Simulation summary

r2SCAN+SOC run on AuBiSr2 in P4/mmm, No. 123, Au_i^{0}, 32-atom supercell finished: density of states within about 0.4 eV of the Fermi level = 0.321 states/eV per atom